crystal & space group & system & functional & remark & result \\
\hline
hydroxylated monoclinic HfO2(-111), with 2.3 terminal OH and 2.3 bridging OH per nm² & - & N atom (in C16H41HfN4; bonded to 2 C and Hf; one of 3 alike) of reacted Hf(NEt2)4 (turned into C16H41HfN4 (with H from the slab, on O)), coverage 0.57 per nm² & HSE06 ΔSCF on r²SCAN+rVV10 geometries & not checked against measurements; other products may be lower & N 1s core-level shift (CLS) vs. N bonded to 2 C and Hf in gas-phase TDEAH -0.60 eV \\
wurtzite ZnO & P63mc & Ag on Zn's site next to a vacancy of O, net spin 1 μB at charge 0 and 0 μB at charge -1 & r²SCAN + one-dimensional multiphonon theory with HSE06 coupling & one charge is never the lowest (negative U); near or past the s-wave limit, so it only shows fast capture; such values missed their lab check badly, and real capture can be far faster & direct non-radiative multiphonon capture cross-section for electrons at 300 K, defect initially in charge state 0 1.3e-13 cm² \\
the reaction SiH3Cl* → SiH3* + Cl* on Co/Si-terminated CoSi(100) precovered with 3.4 CH2CHCH2 per nm² & - & 1.17 nm² cell & harmonic transition-state theory on r²SCAN+rVV10//rev-vdW-DF2 & the same calculation in rev-vdW-DF2 missed its lab check on clean surfaces' barriers; the layer rearranges into a higher form than its reference, and a lower one may exist; the slab's lower magnetic state isn't used & 300 °C reverse rate constant per site at unit coverages, log10(k/s⁻¹) 2.5; log10 of the reactive sticking probability at 300 °C, assuming no blocking by the layer -1.2 \\
clean (100) face of germanium with p(2×2)-ordered buckled dimers & - & band of the C-H stretch of CH3 bonded to N (the higher in wavenumber of 2 such; 2 modes per cell) at the reacting site after the step SiMe3(NMe2) → SiMe3* + NMe2*, 1.3 nm² cell & PBEsol & the product may have lower forms & mean bond distance of the stretching bonds 1.109 Å \\
a-InZnO (In:Zn = 1:1) & - & Zn atom (bonded to 6 O; 3.70 Å from the defect) at an O vacancy holding one H (charge -1; as H on metal; the missing O was bonded to 1 In and 3 Zn; nearest metals Zn at 2.2 Å, Zn at 2.2 Å, Zn at 2.2 Å, In at 2.3 Å and Zn at 2.7 Å) & HSE06 on r²SCAN geometries & such values missed their lab check; a learned potential made the glass; it may ionize in a larger cell; metals trap two of the electrons, and in HSE06 such forms are almost never as stable as charge +1 & ⁶⁷Zn quadrupole coupling C_Q (eQV_zz/h) 9.4 MHz \\
amorphous phase of In-Ga-Zn-O with 1:3:6 cation stoichiometry & - & O atom (neighbours Ga at 1.85 Å (which has 3 O), Zn at 1.96 Å (4 O), In at 2.14 Å (5 O); 3.1 Å from the defect) at an O vacancy holding one H (charge 0; as H on metal; the missing O was bonded to 1 Ga and 3 Zn; nearest metals Zn at 1.6 Å, Ga at 1.8 Å, Zn at 2.2 Å, Zn at 2.7 Å and Zn at 3.5 Å) & LAK on r²SCAN geometries & a learned potential made the glass; this form is never the stable one in HSE06 & s-orbital spin population in the atom's PAW sphere 0.008 electrons; p contribution to the atom's net spin in its projector augmented-wave (PAW) sphere 0.075 electrons \\
gaseous InH2F & - & name: fluorodihydridoindium & binary-encounter-Bethe (BEB) theory on G0W0 levels//ωB97X-D3(BJ) & not checked against measurements & electron-impact TICS at 100 eV 6.15 Å²; electron-impact TICS at 200 eV 5.41 Å²; electron-impact TICS at 500 eV 3.51 Å²; electron-impact TICS at 1000 eV 2.22 Å² \\
cleavage of the Ti-N bond by aqueous F⁻ in the TiF$_{3}$-NH$_{2}$ cluster model of an oxidized Ti nitride surface & - & 3 further explicit waters, etchant at 1 mol/L, a path on which the metal first binds the new group & ωB97M-V/SMD//B3LYP-D4 & this method missed its lab check; includes the metal's uptake of water; the metal may hold too few waters & Gibbs free energy of the reactant complex relative to the separated reactants at 25 °C -100.6 kJ/mol \\
p(2×2)-O/Pt(111) (0.25 ML, fcc hollow) & - & C atom (in C5H4N; bonded to N and C, and to O of the surface) of reacted pyridine (split into C5H4N (on O and Pt) and H (on Pt)), coverage 0.94 per nm² & r²SCAN on r²SCAN+rVV10 geometries & other products may be lower & Q$_{Bader}$ of C (ground state) 1.21 e; Bader charge on core-ionised C, counting the hole's positive charge -0.05 e; ΔN$_{Bader}$ of the adsorbate (core-hole state minus ground state, overestimates charge transfer) 1.15 \\
MoO$_{2}$I$_{2}$* dissociation to MoO$_{2}$I* + I* on C$_{2}$H$_{5}$/Mo(110) with 3.6 C$_{2}$H$_{5}$ species/nm² & - & 1.12 nm² cell & harmonic transition-state theory on RPBE//rev-vdW-DF2 & the layer rearranges into a higher form than its reference, and a lower one may exist; no saddle, as the path falls straight to the products; may be too fast, as any rise to the separated fragments isn't counted & log10 k$_{fwd}$ (s⁻¹) at 200 °C 13.0; log10 k$_{fwd}$ (s⁻¹) at 300 °C 13.1; log10 k$_{fwd}$ (s⁻¹) at 400 °C 13.1; log10 of the reactive sticking probability at 300 °C, assuming no blocking by the layer 0.0 \\
CH$_{2}$CCH$_{2}$ adsorbate on the Si-terminated (011) surface of IrSi (axis setting b < a < c) precovered with 15.3 Si atoms per nm² & - & 1.57 nm² cell & optB88-vdW//rev-vdW-DF2 & the same calculation in rev-vdW-DF2 missed its lab check on clean surfaces; the surface itself rearranges; the layer is metastable & E$_{ad}$ (negative = bound) -2.44 eV; shift in adsorption energy vs. the clean surface (positive if weaker) -0.75 eV \\
amorphous In-Zn oxide (In:Zn = 2:1) & - & In atom (with a share of the trapped electrons; neighbours O at 2.14, 2.16, 2.21 and 2.26 Å; nearest metal In at 3.22 Å; 2.03 Å from the defect) at an O vacancy with one H 4.4 Å away (charge -1; as H on metal; the missing O was bonded to 2 In and 2 Zn; the metals nearest to the vacant site are In at 1.8 Å, In at 2.0 Å, Zn at 2.2 Å, Zn at 3.2 Å and In at 3.5 Å) & LAK on r²SCAN geometries & such values missed their lab check, which had only other elements; a learned potential made the glass; the structure isn't a minimum in HSE06; it may ionize in a larger cell; metals trap two of the electrons, and in HSE06 such forms are almost never as stable as charge +1 & ¹¹⁵In quadrupolar coupling constant C_Q 203 MHz; electric field gradient asymmetry parameter 0.68 \\